According to r2SCAN ΔSCF on r2SCAN+rVV10 geometries, a surface Hf atom (bonded to 5 O and N, and to O of the adsorbate; 1.3 Å below the adsorbate-free surface's top heavy atom) beside intact adsorbed acetic acid on amino-functionalized (001) facet of monoclinic-phase HfO$_2$, carrying 3.8 NH$_2$ bridges and 3.8 OH bridges per nm² (at a coverage of 0.95/nm²) (remark: its lab check passed, but had no case like this; the surface is metastable, as it has a lower form; at best metastable, as a reacted form is lower; a bond of the surface opens; less sure for a transition metal in a compound) has a Hf 4f7/2 core-level shift with respect to the substrate line of -0.08 eV, an initial-state contribution to the substrate-referenced hafnium 4f7/2 binding-energy shift of -0.23 eV and a Hf 4f7/2 final-state shift vs. the substrate line of 0.15 eV.